First-principles data

compound & symmetry & case & theory & result \\
\hline
Li4YMgP3 & R3m & - & HSE06 & smallest HSE06 direct gap between the first and second conduction bands near the band edge (up to 5 eV) 0.95 eV; HSE06 limited electron DOS mass 1.28 mₑ \\
ZnInON & Pca21 & - & HSE06 & smallest HSE06 direct gap between the first and second conduction bands near the band edge (up to 5 eV) 3.39 eV; HSE06 limited electron DOS mass 0.15 mₑ \\
As2 Ba1 Cd1 Mg1 & Cmme & carriers: both & HSE06 & smallest HSE06 direct gap between the first and second conduction bands near the band edge (up to 5 eV) 0.37 eV; smallest eigenvalue of the HSE06 hole effective mass tensor 0.11 mₑ; largest eigenvalue of the HSE06 hole effective mass tensor 1.14 mₑ; assured hole DOS mass mdh calculated with the HSE06 hybrid functional 0.47 mₑ; Nv*K* for holes (HSE06) 2.3; assured valence-band Fermi surface complexity factor Nv*K* from HSE06 2.3 \\
Se2 Te1 Zr1 & Pnma & carriers: both & HSE06 & smallest HSE06 direct gap between the first and second conduction bands near the band edge (up to 5 eV) 0.00 eV; smallest eigenvalue of the HSE06 hole effective mass tensor 0.24 mₑ; largest eigenvalue of the HSE06 hole effective mass tensor 2.14 mₑ; assured hole DOS mass mdh calculated with the HSE06 hybrid functional 1.09 mₑ; Nv*K* for holes (HSE06) 3.1; assured valence-band Fermi surface complexity factor Nv*K* from HSE06 3.1 \\
AgMg2InTe4 & I-42m & - & HSE06 & smallest HSE06 direct gap between the first and second conduction bands near the band edge (up to 5 eV) 1.09 eV; larger of the conduction- and valence-band DOS effective masses from HSE06 1.04 mₑ \\
α-GeSe & Pnma & - & HSE06 & smallest HSE06 direct gap between the first and second conduction bands near the band edge (up to 5 eV) 0.09 eV; HSE06 limited electron DOS mass 0.61 mₑ \\
S3 Sn1 Ti1 & Pnma & carriers: electrons & HSE06 & smallest HSE06 direct gap between the first and second conduction bands near the band edge (up to 5 eV) 0.00 eV; HSE06 limited electron DOS mass 1.85 mₑ \\
beta-As2Te3 & R-3m & - & HSE06 & smallest HSE06 direct gap between the first and second conduction bands near the band edge (up to 5 eV) 0.39 eV \\
ordered Hf0.5Ti0.5S3 & P-1 & carriers: electrons & HSE06 & smallest HSE06 direct gap between the first and second conduction bands near the band edge (up to 5 eV) 0.43 eV; HSE06 limited electron DOS mass 0.91 mₑ \\
Li4LuMgP3 & R3m & - & HSE06 & smallest HSE06 direct gap between the first and second conduction bands near the band edge (up to 5 eV) 1.13 eV; HSE06 limited electron DOS mass 1.69 mₑ \\
Ca1 Te1 & P63/mmc & - & HSE06 & smallest HSE06 direct gap between the first and second conduction bands near the band edge (up to 5 eV) 0.07 eV \\
Cd2TeS & P-4m2 & - & HSE06 & smallest HSE06 direct gap between the first and second conduction bands near the band edge (up to 5 eV) 2.42 eV; HSE06 mean effective mass m* of the heavier charge carrier 0.40 mₑ \\
In2 Te3 & Cm & carriers: both & HSE06 & smallest HSE06 direct gap between the first and second conduction bands near the band edge (up to 5 eV) 0.10 eV; smallest eigenvalue of the HSE06 hole effective mass tensor 0.34 mₑ; largest eigenvalue of the HSE06 hole effective mass tensor 2.76 mₑ; assured hole DOS mass mdh calculated with the HSE06 hybrid functional 1.86 mₑ; Nv*K* for holes (HSE06) 3.8; assured valence-band Fermi surface complexity factor Nv*K* from HSE06 3.8 \\
Ga4 N4 O1 Zn1 & P3m1 & - & HSE06 & smallest HSE06 direct gap between the first and second conduction bands near the band edge (up to 5 eV) 0.70 eV \\
Mo1 S1 Se1 & P-3m1 & - & HSE06 & smallest HSE06 direct gap between the first and second conduction bands near the band edge (up to 5 eV) 0.03 eV; HSE06 limited electron DOS mass 2.09 mₑ \\
Ga1 Ge1 Se1 & R-3m & - & HSE06 & smallest HSE06 direct gap between the first and second conduction bands near the band edge (up to 5 eV) 1.02 eV; HSE06 mean in-plane electron mass m*∥ 0.13 mₑ \\